Computed values

aluminum phosphate (I-4, No. 82), +2.4% [110] uniaxial strain by MACE-MPA-0 (machine-learned potential) (remark: without LO-TO splitting) => maximum zone-center phonon frequency (no LO-TO splitting) 1091 cm^-1
CuInC₂O₆ (R-3, No. 148), +2.25% (0001) biaxial strain by SevenNet-l3i5 (machine-learned potential) => mean atomic volume 11 A^3/atom